Calculated properties

formula; space group; system; measured; functional; remark; result
MoTiCN; P3m1, #156; -; -; WC; -; "density of states within about 0.2 eV of the Fermi energy 0.877 states/eV per atom; mean Fermi speed 2.575 10⁵ m/s"
tetragonal TiPbO3; -; pressurized to 16 GPa; -; LDA; doubtful; electron band mass 0.62 m_e
MnFe intermetallic; P4/mmm, #123; -; -; PBEsol; doubtful; "lattice constant a 2.425 Å; c 3.429 Å; crystal density 9.125 g/cm^3; ⟨dNN⟩ 2.425 Å; smallest first-neighbour distance of manganese 2.425 Å; longest Mn bond length in the first coordination shell 2.425 Å"
TiSi3O8; P3, #143; keeping the GeSi3O8 lattice; -; PBEsol; -; "⟨dNN⟩ 1.626 Å; mean distance between the titanium site and the 4 closest atoms 1.792 Å"
In6MoO12 (indium molybdenum oxide); R-3, #148; -; -; PET-OMAD-S (machine-learned potential); -; incompressibility 158 GPa
CdZn4SSe4; Imm2; +1.2% shear strain between [001] and [100]; -; SevenNet-l3i5+D3(BJ) (machine-learned potential); -; "energy relative to the unstrained structure 0.274 meV atom⁻¹; tangential stress 0.316 GPa"
ZnCdIn4Se8 (zinc cadmium indium selenide); C2, #5; under uniaxial strain of +0.5% in the [001] direction; -; PBEsol; -; "hole effective mass (harmonic mean over directions) 0.224 m_e; energy relative to the unstrained structure 0.079 meV atom⁻¹; tension-positive uniaxial stress 0.229 GPa"
Pb3ZrTi2O9; Pmm2; -0.5% biaxial strain in the (001) plane; -; PBEsol; -; "longest Ti bond length in the first coordination shell 2.007 Å; perpendicular strain ε⊥ along the (001) normal 1.048 %"
CoAl intermetallic; R-3m, #166; alternating spin-up and spin-down (0001) planes; -; PBE; -; volume per atom 12.4 A^3/atom
Ru3Pt intermetallic; Pmm2, #25; under uniaxial strain of +0.8% in the [010] direction; -; PBE; -; "density of states within about 0.2 eV of the Fermi energy 1.081 states/eV per atom; mean Fermi speed 3.900 10⁵ m/s"
HfVSe4 (hafnium vanadium selenide); C2/m, #12; -; -; PBE+D3(BJ); -; "density of states within about 0.2 eV of the Fermi energy 0.485 states/eV per atom; DOS spin polarization near EF 71.17 %; maximum spin magnetic moment on a single atom 1.189 μ_B"
c-BN; -; (001)-plane biaxial strain: -0.8%; unstrained BN (zincblende, F-43m): band gap = 6.3 eV (single crystal, indirect, band edge emission); r2SCAN; -; calculated band gap Eg 4.92 eV